Calculated properties

TiMo2Si2C5 (R3m), Ta_Ti, 1 of 4 replaced by r2SCAN → length of lattice vector a 3.174 Å, c 40.79 Å, average distance from the dopant site to its 4 nearest neighbors 2.031 Å, volume change per atom 0.546 %
LaZrGe (I4/mmm), Bi_Ge, 1 of 10 replaced by r2SCAN → length of lattice vector a 4.303 Å, c 16.81 Å, average distance from the dopant site to its 9 nearest neighbors 3.232 Å, volume change per atom 1.788 %
Fe6Co4PtNi (P4mm) by r2SCAN → length of lattice vector a 2.796 Å, c 18.22 Å
NbWS4 (R3m) by r2SCAN+D3(BJ) → length of lattice vector a 3.247 Å, c 72.98 Å